compound  symmetry  case  method  remark  result
BePbSb₂  I4̄2d  -  DFT-PBEsol  without LO-TO splitting  top zone-centre optical mode 487 cm-1
NbMnAl₂  Imm2  -  DFT-PBEsol  -  calculated VBM–CBM gap 0.35 eV
SrS₂  C2/c  -  DFT-PBEsol  doubtful  static dielectric constant 10.4
LiCdInSe₃  Cm  biaxially strained by +1.2% in the (001) plane  DFT-PBEsol  doubtful  average electronic part of the relative permittivity 6.698; long-wavelength index of refraction (isotropic average) 2.588